r2SCAN meta-GGA run on La3RhGa3Si2 (P-62m) finished: stiffness matrix element C11 = 104 GPa, stiffness matrix element C12 = 54.5 GPa, stiffness matrix element C13 = 58.3 GPa, stiffness matrix element C33 = 162 GPa, stiffness matrix element C44 = 66.6 GPa
r2SCAN meta-GGA run on CaTiS3 (Pnma) finished: stiffness matrix element C44 = 34.7 GPa, stiffness matrix element C55 = 47.9 GPa, stiffness matrix element C66 = 54.3 GPa